Simulation summary

AgIrS2 (space group P2/c, #13) by r2SCAN meta-GGA => mean electron mass 0.35 electron masses
CmZnPO (space group R-3m, #166) by r2SCAN meta-GGA => mean electron mass 0.64 electron masses
CoMnWO6 (space group P-31c, #163) by r2SCAN+U => mean electron mass 2.60 electron masses
Na3CeSc2S6 (space group C2/m, #12) by r2SCAN meta-GGA => mean electron mass 0.91 electron masses
RbCu(BF4)2 (space group R-3, #148) by r2SCAN meta-GGA => mean electron mass 0.73 electron masses
RbKAuP (space group P2_1/m, #11) by r2SCAN+rVV10 => mean electron mass 0.32 electron masses
Cu3TaNbO8 (space group P1, #1) by r2SCAN meta-GGA => mean electron mass 3.20 electron masses
CaGaF5 (space group C2/c, #15) by r2SCAN meta-GGA => mean electron mass 0.61 electron masses